First-principles data

reaction Ru(cyclo[CH2CHCHCHCHCH])(cymene)* → Ru(cymene)* + cyclo[CH2CHCHCHCHCH]* on Ru(10-11), cymene: p-cymene; RPBE//rev-vdW-DF2 (remark: the barrier may be too low, as DFT didn't follow the whole path; the barrier may be far too high, as the path may not begin at the reactant's lowest pose); forward activation barrier from the adsorbed reactant 0.44 eV
Al(CH3)I2* → Al(CH3)I* + I* on Mo(111); r²SCAN+rVV10//rev-vdW-DF2 (remark: the same calculation in rev-vdW-DF2 missed its lab check); forward activation barrier from the adsorbed reactant 0.09 eV; Ea,app (from the gas-phase reactant) -4.43 eV
ring cleavage of surface-bound cyclo[CCHCHCHCH] to give the open-chain species CHCHCHCHC* on Rh(111); RPBE//rev-vdW-DF2; forward activation barrier from the adsorbed reactant 0.89 eV